Calculated properties

Stillinger-Weber (force field) gives Hg4SSeTe2 in No. 111 a stiffness matrix element C44 of 20.92 GPa, a highest phonon frequency at q = 0 for the cell used in the calculation of 322.7 cm^-1, a Poisson's ratio νH in the Hill approximation of 0.348, a longitudinal wave velocity of the polycrystalline aggregate of 2.963 km s⁻¹, an isotropic aggregate VS of 1.430 km s⁻¹ and an elastic Debye temperature θD of 154.1 K.
hybrid DFT (HSE06) gives CsKTe in No. 129 a calculated lowest direct band-gap energy E_dir of 2.735 eV.